DFT results

compound & space group & system & method & remark & result \\
\hline
delafossite CuRhO2 & R-3m & Pd substituting for Rh, 1 in 7 & DFT-PBEsol & - & lattice parameter a 3.082 Å; c lattice constant 16.98 Å; ⟨d_NN⟩ (dopant site, 6-fold coordination) 2.094 Å; per-atom volume change ΔV/V_0 0.884 % \\
Pb2S2SeSn & P3m1 & (11-20) face, 8.5 Å thick & DFT-PBE & - & electron affinity 3.34 eV \\
Pt2S3Te & - & isolated sheet & PBE+D3(BJ) & doubtful & electron affinity 4.82 eV \\
MgO3Zn2 & P3m1 & Au_Mg defect (site 1 of 2), substitution level 1/6 & PET-OMat-S (machine-learned potential) & - & substitutional energy 6.94 eV \\
InGaNSb & P3m1 & - & DFT-r2SCAN & doubtful & mean Fermi velocity ⟨v_F⟩ 4.513 10⁵ m/s \\
Si4Ti3Zr & Pm & neutral Zr_Ti defect (site 2 of 3), simulation box of 32 atoms & DFT-r2SCAN & doubtful: the average over energy may be far from the value at the Fermi level itself, and can even change the other way & density of states N(E) averaged over approximately E_F ± 0.4 eV 0.355 states/eV per atom \\
ZnSnAs2 & R3m & - & revTPSS & - & density of states N(E) averaged over approximately E_F ± 0.4 eV 0.086 states/eV per atom \\
CHfNTi & R3m & neutral V_Hf defect, 28-atom cell, chemical potentials of the pure elements & DFT-PBE & - & formation energy E_f 5.15 eV \\
1T-PtSe2 & - & isolated sheet, 2 layers thick & PBE+D3(BJ) & - & VBM depth below vacuum 4.80 eV \\
GeS4Se4Sn3 & - & isolated sheet & DFT-PBE & doubtful & electron affinity 5.58 eV \\
SnSi3 & P3m1 & (11-20) surface, 6.1 Å film, hydrogen-capped & DFT (LDA) & doubtful: it includes the strain energy of another functional's geometry & surface energy referenced to the bulk and molecular H2 0.028 J m⁻² \\
FeS & - & Li_Fe defect in a sheet, 12.5% Li substitution & DFT (LDA) & - & density of states N(E) averaged over approximately E_F ± 0.4 eV 0.577 states/eV per atom \\